Computed values

Ru4IrCoSi2 (space group P-4m2, No. 115), lattice fixed to that of Fe4IrCoSi2 by r2SCAN meta-GGA => mean nearest-neighbor separation 2.425 Å, mean distance between the Ru site and its first-shell neighbors 2.601 Å
D022 VAl3, shear strain of +1.2% between the [100] and [001] directions by r2SCAN meta-GGA => mean nearest-neighbor separation 2.644 Å, minimum first-shell coordination distance d_min of V 2.646 Å, distance from vanadium to the furthest atom in its first coordination sphere 2.801 Å
MgCu2F12 (space group P-4m2, No. 115), lattice fixed to that of MgAu2F12 by r2SCAN+D3(BJ) => mean nearest-neighbor separation 1.821 Å, mean distance d_avg of the 6 nearest atoms from the Cu site 1.793 Å
Cd5HgO6 (space group C2/m), +1.6% biaxial strain in the (001) plane, other dimensions held by r2SCAN meta-GGA => mean nearest-neighbor separation 2.364 Å, minimum first-shell coordination distance d_min of Cd 2.328 Å, distance from cadmium to the furthest atom in its first coordination sphere 2.418 Å
Ta8Hg (space group I4/mmm), +2.4% uniaxial strain along [110], other dimensions held by r2SCAN meta-GGA => mean nearest-neighbor separation 2.848 Å, minimum first-shell coordination distance d_min of Hg 2.926 Å, distance from mercury to the furthest atom in its first coordination sphere 3.458 Å
Sc3Cu4 (space group I4/mmm, No. 139), +1.6% biaxial (001) strain at constant perpendicular cell length by r2SCAN meta-GGA => mean nearest-neighbor separation 2.699 Å, minimum first-shell coordination distance d_min of Sc 2.701 Å, distance from scandium to the furthest atom in its first coordination sphere 2.772 Å
Pt2SbN3 (space group P2_1, No. 4), lattice fixed to that of Pt2AsN3 by r2SCAN meta-GGA => mean nearest-neighbor separation 1.761 Å, mean distance between the Sb site and its first-shell neighbors 2.020 Å
CoRuP2 (space group P2_1/m, No. 11), +1% [010] uniaxial strain, lateral dimensions fixed by r2SCAN meta-GGA => mean nearest-neighbor separation 2.264 Å, minimum first-shell coordination distance d_min of Co 2.231 Å, distance from cobalt to the furthest atom in its first coordination sphere 2.925 Å
hexagonal diamond Si, shear strain of +2.25% between the [11-20] and [0001] directions by HSE06 hybrid DFT => mean nearest-neighbor separation 2.345 Å, minimum first-shell coordination distance d_min of Si 2.345 Å, distance from silicon to the furthest atom in its first coordination sphere 2.369 Å
chalcopyrite AgGaSe2 (space group I-42d), +1.5% shear strain between [110] and [001] by HSE06 hybrid DFT => mean nearest-neighbor separation 2.481 Å, minimum first-shell coordination distance d_min of Ag 2.658 Å, distance from silver to the furthest atom in its first coordination sphere 2.670 Å
AuSb2 (space group Fm-3m, No. 225), lattice fixed to that of AuAl2 by GGA-PBEsol => mean nearest-neighbor separation 2.598 Å, mean distance d_avg of the 4 nearest atoms from the Sb site 2.598 Å
HgCd4S2Te3 (space group R3m, No. 160), lattice fixed to that of HgZn4S2Te3 by r2SCAN meta-GGA => mean nearest-neighbor separation 2.522 Å, mean distance d_avg of the 4 nearest atoms from the Cd site 2.559 Å
Pd2Se (space group P6_3/mmc, No. 194), lattice fixed to that of Pd2Te by r2SCAN meta-GGA => mean nearest-neighbor separation 2.678 Å, mean distance d_avg of the 6 nearest atoms from the Se site 2.678 Å
Eu4Sb2O (space group I4/mmm, No. 139), +2.4% biaxial (001) strain at constant perpendicular cell length by GGA-PBEsol => mean nearest-neighbor separation 2.753 Å, minimum first-shell coordination distance d_min of O 2.440 Å, distance from oxygen to the furthest atom in its first coordination sphere 2.440 Å
Pt3Ge (space group P63/mmc), on the lattice of Ni3Ge by r2SCAN meta-GGA => mean nearest-neighbor separation 2.474 Å, mean distance d_avg of the 12 nearest atoms from the Pt site 2.501 Å
InN (space group P42/mnm), -1.5% biaxial strain in the (001) plane, other dimensions held by HSE06 hybrid DFT => mean nearest-neighbor separation 2.108 Å, minimum first-shell coordination distance d_min of In 2.108 Å, distance from indium to the furthest atom in its first coordination sphere 2.171 Å